Simulation summary

Crystal; Symmetry; Case; Functional; Length of the most stretched C–C bond at 0% biaxial strain [angstrom]; Length of the most stretched C–C bond at 0.8% biaxial strain [angstrom]; Length of the most stretched C–C bond at 2% biaxial strain [angstrom]; Length of the most stretched C–C bond at 4% biaxial strain [angstrom]; Length of the most stretched C–C bond at 6% biaxial strain [angstrom]; Length of the most stretched C–C bond at 8% biaxial strain [angstrom]
C (carbon); #227; (111) biaxial tension, equal in-plane strains, zero out-of-plane normal stress; r²SCAN; 1.541; 1.552; 1.568; 1.595; 1.623; 1.651